[PBEsol ΔSCF on r2SCAN+rVV10 geometries] O(2×2)/Ru(0001) surface with hcp-site O at 1/4 ML coverage, surface Ru atom (bonded to O and 9 Ru, and to Ti of the adsorbate; 1.2 Å below the adsorbate-free surface's top heavy atom) beside intact adsorbed TiBr4, coverage = 0.99/nm2 (remark: its lab check passed, but had no case like this; partly dissociated, with a bond stretched by over 18%; at best metastable, as a reacted form is lower; a bond of the surface opens): Ru 3d5/2 binding energy (referenced to the Fermi level, calibrated to one measured line) = 279.84 eV, Ru 3d5/2 binding energy shift relative to the substrate peak = -0.15 eV